Computed values

1. monoclinic Sc2Co2Ge (C2/c, monoclinic): r²SCAN nearest neighbours (Co–Co) 2.22 Å, nearest neighbours (Co–Ge) 2.42 Å, nearest neighbours (Sc–Co) 2.71 Å
2. monoclinic Ca8RuIn2 (C2/m, monoclinic): r²SCAN nearest neighbours (Ca–Ru) 2.87 Å, nearest neighbours (Ca–In) 3.23 Å
3. Ti2FeRu3Rh2B2 (P2/m): r²SCAN nearest neighbours (Ru–B) 2.13 Å, nearest neighbours (Rh–B) 2.16 Å, nearest neighbours (Ti–B) 2.48 Å, nearest neighbours (Fe–Rh) 2.54 Å, nearest neighbours (Fe–Ru) 2.54 Å
4. tetragonal Zr2Pd9Sn (P4/mmm, tetragonal): r²SCAN nearest neighbours (Zr–Pd) 2.80 Å, nearest neighbours (Pd–Pd) 2.81 Å, nearest neighbours (Pd–Sn) 2.83 Å
5. orthorhombic Ti4Ru3Ir (Pmmm, orthorhombic): r²SCAN nearest neighbours (Ti–Ru) 2.63 Å, nearest neighbours (Ti–Ir) 2.66 Å
6. orthorhombic ScTi3Ru4 (Pmmm, orthorhombic): r²SCAN nearest neighbours (Ti–Ru) 2.60 Å, nearest neighbours (Sc–Ru) 2.69 Å
7. orthorhombic Rb2CuF4 (Cmce, orthorhombic): r²SCAN nearest neighbours (Cu–F) 1.91 Å, nearest neighbours (Rb–F) 2.81 Å
8. monoclinic ordered BaSb0.5As0.5 (Cm, monoclinic): r2SCAN+rVV10 nearest neighbours (Sb–As) 2.68 Å, nearest neighbours (Ba–As) 3.27 Å
9. Eu(OH)2I (P21/m): r2SCAN+rVV10 nearest neighbours (O–H) 0.97 Å, nearest neighbours (Eu–O) 2.38 Å, nearest neighbours (H–I) 2.82 Å
10. tetragonal Ca2Ag4Zn3Ga (P-4m2, tetragonal): r²SCAN nearest neighbours (Ag–Zn) 2.54 Å, nearest neighbours (Ag–Ga) 2.64 Å, nearest neighbours (Ca–Ag) 3.23 Å
11. tetragonal Hf2Ni2Rh4B (I4/mmm, tetragonal): r²SCAN nearest neighbours (Ni–B) 1.96 Å, nearest neighbours (Rh–B) 2.05 Å, nearest neighbours (Hf–Rh) 2.76 Å
12. monoclinic CdFe(SO4)2 (C2/m, monoclinic): r2SCAN+U nearest neighbours (S–O) 1.46 Å, nearest neighbours (Fe–O) 2.03 Å, nearest neighbours (Cd–O) 2.25 Å
13. tetragonal InPO3 (P-421c, tetragonal): r2SCAN+rVV10 nearest neighbours (P–O) 1.49 Å, nearest neighbours (In–O) 2.47 Å
14. Y2MnO4(AsO4) (I-4m2): r2SCAN+U nearest neighbours (As–O) 1.69 Å, nearest neighbours (Mn–O) 1.69 Å, nearest neighbours (Y–O) 2.31 Å
15. orthorhombic C5H6NO3P (Pna21, orthorhombic): r2SCAN+rVV10 nearest neighbours (H–O) 1.03 Å, nearest neighbours (C–H) 1.08 Å, nearest neighbours (H–N) 1.08 Å, nearest neighbours (C–C) 1.38 Å, nearest neighbours (P–O) 1.50 Å
16. rhombohedral Mg2MnIrO6 (R3, rhombohedral): r2SCAN+U nearest neighbours (Mn–O) 1.94 Å, nearest neighbours (Ir–O) 1.97 Å, nearest neighbours (Mg–O) 2.01 Å